Simulation summary

Within r2SCAN, InRhVO₆ (Pc, No. 7) (remark: the magnetic order is undecided) is found to have a largest atomic moment of 0.57 μB, a magnetisation of 0.12 T, a size of the spin polarisation at Fermi level of 95 % and a lead of parallel spins over the best other order of 0.0 meV per magnetic atom.